Computed values

- HZO in P-1, No. 2, point defect Ag_{Hf}, alloy with an ordered atomic arrangement: DD-RSH-CAM closest silver–oxygen distance, charge state -3 2.26 angstrom, off-center displacement of Ag (charge state -3) 0.11 angstrom
- cubic scandium oxide, point defect Ag_{i}: DFT (r2SCAN) (remark: the guest may have taken a host atom's site) closest silver–oxygen distance, charge state -1 2.22 angstrom